Computed values

Crystal & Case & Functional & Remark & Result \\
\hline
interstitial O near the interfaces of the Hf0.5Zr0.5O2/SiO2/Si(001) structure & 1.9 Å into the amorphous Hf0.5Zr0.5O2 from interface 2, the first interface of SiO2 with Hf0.5Zr0.5O2, bonded to 2 Hf + 1 O at charge 0, bonded to 2 Hf + 1 Zr at charge -2 & HISS & one site in one model; shallow levels aren't counted & charge state stable for all Fermi levels in the Si band gap -2 e \\
In/1T-ZrS2 monolayer (single adatom) & - & transition-state theory on HSE06//r2SCAN+rVV10 with r2SCAN+rVV10's prefactor & the same calculation in r2SCAN+rVV10 missed its lab check on barriers; the program warned about an electronic state; may depend on the cell and k-mesh & jump rate per path along the easiest diffusion direction at 25 °C 2.6e+10 s⁻¹; jump rate per path along the easiest diffusion direction at 100 °C 5.5e+10 s⁻¹ \\